1. ordered YGa0.5Al0.5N2 [No. 8]: r2SCAN meta-GGA Γ-point frequency of the computational cell's topmost phonon branch 710.7 cm-1
2. MoW2Se3Te3, 2D form: DFT (PBEsol) Γ-point frequency of the computational cell's topmost phonon branch 311.2 cm-1
3. ordered Sn0.5Si0.5C [No. 115]: revPBE Γ-point frequency of the computational cell's topmost phonon branch 692.6 cm-1
4. zircon-type scandium orthoarsenate [No. 141]: r2SCAN meta-GGA Γ-point frequency of the computational cell's topmost phonon branch 912.5 cm-1